Simulation summary

amorphous SiO2 with 4.1 OH per nm², band of the torsion of OH bonded to Si (mixed with the bend of OH bonded to Hf and Si; one mode per cell) at the reacting site before the step O-H* + (O)2HfCl2* → (O)3HfCl* + HCl (earlier: HfCl4 binds at O-H and loses Cl as HCl, then the grafted group loses Cl as HCl to another O-H), 1.5 nm² cell; r2SCAN+rVV10 (remark: one small patch, and a learned potential made the glass); contribution of the assigned motion to the band: 54 %
Si(100)-(2×1), with one H on each dimer atom, band of the rock of CH3 bonded to C (mixed with the C-C stretch of CH3 bonded to C; rock of CH3 bonded to N; the 4th highest in wavenumber of 4 such; 2 modes per cell) at the reacting site after the step Si-H* + Hf(NEtMe)4 → Si-Hf(NEtMe)3* + HNEtMe, 1.2 nm² cell; r2SCAN+rVV10 (remark: the product may have lower forms); contribution of the assigned motion to the band: 22 %